compound, system, theory, result
the second transition state in the aqueous cleavage of the Si-O bond of SiF2-O in the ring SiF2O(SiH2O)3 (a cluster model of SiO2) by OH⁻, "3 further explicit waters, etchant at 1 mol/L, associative path; at this point: Si-O breaks", B3LYP-D4/C-PCM, interatomic distance r(Si-O) for the bond to the departing group 2.564 Å; abs(ν_imag) 82 cm^-1
gas-phase encounter complex of Si(CH3)3(OCH3) and SiF(OSiH3)3 leading to SiF(CH3)3 and Si(OCH3)(OSiH3)3, singlet; second reactant: a molecular model of a fluoride; surface modeled: silica, ωB97X-D3(BJ), silicon–oxygen distance for the bond that the reaction forms 3.16 Å; MBO of the Si–O bond that forms in the reaction 0.00
TS1 for Si-O hydrolysis of Si(OH)3-OSi(OH)3 (SiO2 cluster model) in water, "2 further explicit waters, in pure water, associative path; at this point: Si-O forms", B3LYP-D4/C-PCM, interatomic distance r(Si-O) for the bond to the departing group 1.639 Å; abs(ν_imag) 148 cm^-1; length of the partially formed Si-O bond 2.248 Å; attack angle relative to the bond to the leaving group 85 deg
first intermediate in the aqueous cleavage of the Si-O bond of Si(OH)2F-OSi(OH)3 (a cluster model of SiO2) by H3PO4 with H3O⁺, "3 further explicit waters, etchant at 1 mol/L, its parts already together, associative path; at this point: adduct", B3LYP-D4/C-PCM, interatomic distance r(Si-O) for the bond to the departing group 1.658 Å